Calculated properties

Task: estimate the r2SCAN+rVV10 result for Cs2PaCl6 [Fm-3m].
Answer: Bader partial charge averaged over Cs sites 0.88 e, Bader partial charge averaged over Pa sites 2.45 e and Bader partial charge averaged over Cl sites -0.70 e

Q: What does r2SCAN+rVV10 give for AgCuK4Sb2 [C2/m]?
A: The ∂Eg/∂p is -3.1 meV/GPa, the calculated band-gap deformation potential dE_g/d ln V is 0.06 eV, the calculated volume deformation potential of the minimum direct band gap is 0.34 eV and the inverse volume compressibility is 20.8 GPa.

Task: estimate the r2SCAN+rVV10 result for HgSrKI5 [C2/c].
Answer: ΔHf -1.23 eV per atom

Task: estimate the r²SCAN result for HfNb2AlC2 [P63/mmc].
Answer: average Bader volume per Hf atom 10.9 Å^3, average Bader volume per Nb atom 14.9 Å^3, average Bader volume per Al atom 18.3 Å^3 and average Bader volume per C atom 12.1 Å^3

Task: estimate the r2SCAN+U result for VSn2F6 [C2/c].
Answer: electron effective mass at 2° from the c axis 0.93 m0, electron mass parallel to the b-axis 1.4 m0 and me* (2° from a*) 1.7 m0

Q: What does r2SCAN+rVV10 give for SnBr2 [P6_3/m]?
A: The mn* parallel to the (001) plane is 1.0 m0 and the electron effective mass along c is 0.39 m0.

Q: What does r2SCAN+rVV10 give for SnHg3Te2F6 [P-3m1]?
A: The mn* parallel to the (001) plane is 0.47 m0 and the electron effective mass along c is 0.71 m0.

Task: estimate the HSE result for GdCu2InO4 [P-3m1].
Answer: calculated lowest direct bandgap 1.96 eV